formula  case  method  lattice thermal conductivity κ$_L$ in the a direction [W/mK]  LTC along the b-axis [W/mK]  LTC along the c-axis [W/mK]
glaucochroite (CaMnSiO$_4$)  for T = 600 K  r2SCAN+U  2.0  2.9  3.0